First-principles data

PET-OMat-S (machine-learned potential) predicts that In5N2P3 (Imm2, orthorhombic) has a shear modulus (Hill average) of 35.40 GPa, a Young's modulus (Hill average) of 91.28 GPa, a Poisson's ratio (Hill average) of 0.289, a Vickers hardness (empirical estimate) of 5.345 GPa, a longitudinal speed of sound in a polycrystal of 4.742 km/s and a transverse speed of sound in a polycrystal of 2.581 km/s.